DFT results

r2SCAN predicts that DyCuPb [P63/mmc] has a distance between the nearest copper and lead atoms of 2.63 Å and a distance between the nearest dysprosium and copper atoms of 3.22 Å. r2SCAN+rVV10 gives FeIrSb6 [C2/m] a n(Sb 5p) per atom summed over filled states of 3.3 and a centre of gravity of the occupied Sb 5p states with respect to the Fermi energy of -3.10 eV. r2SCAN predicts that PdAlO2 [R-3m] has a formation energy per atom of -2.2 eV per atom. HSE06 gives SrCa7Mn5Ti3O24 [Cm] a maximum absolute site-projected moment within Mn spheres of 2.60 μB. r2SCAN+rVV10 gives Rb4As2S5 [Cm] a normalized first moment of the occupied S 3p projected density of states about the VBM of -1.65 eV. HSE06 gives C8H12FeKN8 [C2/c] a calculated smallest direct gap of 3.08 eV. r2SCAN+rVV10 gives C11H14Cl2N2Sn [P-1] a n(Sn 5p) per atom summed over filled states of 1.4, a normalized first moment of the occupied Sn 5p projected density of states about the VBM of -3.32 eV, a n(C 2p) per atom summed over filled states of 2.9, a normalized first moment of the occupied C 2p projected density of states about the VBM of -4.41 eV, a n(Cl 3p) per atom summed over filled states of 5.6 and a normalized first moment of the occupied Cl 3p projected density of states about the VBM of -1.23 eV. r2SCAN predicts that TlFe2S3 [P21/m] has an elastic stiffness constant C46 of 2.8 GPa.